Calculations on the (10-10) facet of Ca4Pt3Ag (R-3m) (4.3 Å thin film) with GGA-PBEsol yield a vacuum work function of 2.69 eV.